Computed values

formula & system & theory & remark & log10 of the net turnover frequency in s⁻¹ at 150 °C, neglecting competing reactions & log10 of the net turnover frequency in s⁻¹ at 250 °C, neglecting competing reactions & log10 of the net turnover frequency in s⁻¹ at 350 °C, neglecting competing reactions \\
\hline
a-SiO2 with a surface OH coverage of 4.1 per nm² & reaction [C2H3O2]* + Ta(NMe2)5 → NMe2* + [C2H3O2]Ta(NMe2)4 (Ta(NMe2)5 = pentakis(dimethylamido)tantalum) at a full inhibitor layer of acetic acid (bound by AcOH + OH* → C2H3O2* + H2O; 3.4 per nm²), cell footprint 1.45 nm², gas pressure set to 10 Pa & transition-state theory on HSE06-D3(BJ)//r2SCAN+rVV10 & not checked against measurements; from a constrained structure, not a true saddle; one patch of a glass that a learned potential made; the slab has a lower form; with estimated vibrations & -26.3 & -22.2 & -19.4 \\